Calculated properties

optB86b-vdW predicts that Ba2AuIn3 (Cm) (-1.5% biaxial strain in the (001) plane) has a DOS within ~0.2 eV of EF of 0.669 states/eV per atom. PBEsol gives TaPt (Pmma, no. 51) a DOS within ~0.2 eV of EF of 0.784 states/eV per atom, an avg. Fermi velocity vF of 4.028 10⁵ m/s, a G_Hill of 120.7 GPa, an E_VRH of 315.2 GPa, a Poisson's ratio (Hill) of 0.306 and a longitudinal wave velocity of the polycrystalline aggregate of 4.697 km/s. HSE06 predicts that HfMo3CN3 (Amm2, no. 38) has a DOS within ~0.2 eV of EF of 0.334 states/eV per atom. PBEsol gives LaPd2SbAs (Cmcm, no. 63) (at the lattice parameters of LaMn2SbAs) a DOS within ~0.2 eV of EF of 0.750 states/eV per atom. PBEsol predicts that HfPdAgGa (F-43m, no. 216) has a DOS within ~0.2 eV of EF of 0.362 states/eV per atom, an avg. Fermi velocity vF of 5.514 10⁵ m/s, an elastic constant C11 of 148.9 GPa, an elastic constant C12 of 154.4 GPa, an elastic constant C44 of 52.14 GPa and a direction-averaged ωp of 4.283 eV. PBEsol gives BaPtZnGe2 (I-4m2, no. 119) a DOS within ~0.2 eV of EF of 0.420 states/eV per atom. r²SCAN-L predicts that HfNiP (P-6m2) (+2.4% biaxial strain in the (0001) plane) has a DOS within ~0.2 eV of EF of 0.562 states/eV per atom, an avg. Fermi velocity vF of 4.079 10⁵ m/s, an E_strained − E_unstrained of 17.83 meV per atom and a mean in-plane normal stress in the tension-positive convention of 8.452 GPa. r2SCAN gives YbWO4 (Cmmm, no. 65) a DOS within ~0.2 eV of EF of 1.807 states/eV per atom, a G_Hill of 70.07 GPa, an E_VRH of 185.2 GPa, a Poisson's ratio (Hill) of 0.321, a longitudinal wave velocity of the polycrystalline aggregate of 5.407 km/s and a transverse elastic wave velocity in the polycrystal of 2.774 km/s. HLE17 predicts that ZrTiSnTe6 (P3m1, no. 156) has a DOS within ~0.2 eV of EF of 0.375 states/eV per atom. PBEsol predicts that BaAgAl (P4/nmm) has a DOS within ~0.2 eV of EF of 0.918 states/eV per atom, a direction-averaged ωp of 3.594 eV, a Drude plasma frequency for light polarized in the basal plane of 4.156 eV, an unscreened plasma frequency along c of 2.050 eV, a direction-averaged ρλ of 15.24 10⁻¹⁶ Ω m² and a basal-plane ρλ of 11.67 10⁻¹⁶ Ω m². PBEsol gives NbMo (Fd-3m, no. 227) a DOS within ~0.2 eV of EF of 0.633 states/eV per atom, an avg. Fermi velocity vF of 7.855 10⁵ m/s, a G_Hill of 87.42 GPa, an E_VRH of 233.2 GPa, an elastic constant C11 of 406.4 GPa and an elastic constant C12 of 147.0 GPa. r2SCAN predicts that WIr2Ga (P4/mmm) has a DOS within ~0.2 eV of EF of 0.319 states/eV per atom, an avg. Fermi velocity vF of 7.221 10⁵ m/s, a direction-averaged ωp of 6.141 eV, a Drude plasma frequency for light polarized in the basal plane of 6.006 eV, an unscreened plasma frequency along c of 6.404 eV and a direction-averaged ρλ of 11.59 10⁻¹⁶ Ω m².